Simulation summary

1. Sc4PdNi2Cu [R-3m], +4.5% shear strain between [0001] and [1-100]: HSE12s density of states within about 0.2 eV of the Fermi energy 0.510 states/eV per atom, energy difference ΔE with respect to the unstrained lattice 4.867 meV/atom, τ 2.150 GPa
2. Ta3B4 [Immm, orthorhombic]: DFT (PBEsol) density of states within about 0.2 eV of the Fermi energy 0.264 states/eV per atom
3. PtPd2Mg [P4/mmm]: vdW-DF3-opt2 density of states within about 0.2 eV of the Fermi energy 0.948 states/eV per atom, average Fermi velocity 3.477 10⁵ m/s
4. MoNi2Al [P63/mmc, hexagonal]: HSE06 hybrid DFT density of states within about 0.2 eV of the Fermi energy 0.520 states/eV per atom
5. Ni2Si [Fm-3m, cubic], cell parameters taken from Ir2Si: HSEsol density of states within about 0.2 eV of the Fermi energy 0.588 states/eV per atom, maximum site-projected spin moment 0.000 Bohr magnetons
6. L1₁-ordered PtCu: optB88-vdW density of states within about 0.2 eV of the Fermi energy 0.430 states/eV per atom, average Fermi velocity 7.382 10⁵ m/s, Drude plasma energy ħω_p averaged over directions 6.841 eV, intraband plasma frequency ωp (E ∥ ab) 7.643 eV, free-carrier plasma energy in the c direction 4.856 eV, ρ × λ (directional average) 8.466 10⁻¹⁶ Ω m²
7. Y3ZnAl2 [P4/mmm, tetragonal], cell parameters taken from Sc3ZnAl2: AM05 density of states within about 0.2 eV of the Fermi energy 0.476 states/eV per atom
8. L12 TiAl3 [Pm-3m], +1% biaxial strain in the (001) plane, other dimensions held: DFT (PBEsol) density of states within about 0.2 eV of the Fermi energy 0.603 states/eV per atom, average Fermi velocity 5.132 10⁵ m/s, energy difference ΔE with respect to the unstrained lattice 2.550 meV/atom, mean in-plane stress σ∥ (positive = tensile) 2.556 GPa
9. Ge3Si3C2 [Pmm2, orthorhombic], pressurized to 4.5 GPa: DFT-LDA density of states within about 0.2 eV of the Fermi energy 0.087 states/eV per atom
10. Ta5Pt [Cmmm, orthorhombic], cell parameters taken from V5Pt: HSE06 hybrid DFT density of states within about 0.2 eV of the Fermi energy 0.428 states/eV per atom
11. Y2ZnAl [Fm-3m, cubic]: r2SCAN meta-GGA density of states within about 0.2 eV of the Fermi energy 0.549 states/eV per atom, average Fermi velocity 4.227 10⁵ m/s, Drude plasma energy ħω_p averaged over directions 3.511 eV, ρ × λ (directional average) 19.06 10⁻¹⁶ Ω m²
12. Y2Pd2PBiO2 [P4mm, tetragonal]: r2SCAN+D3(BJ)-ATM density of states within about 0.2 eV of the Fermi energy 0.707 states/eV per atom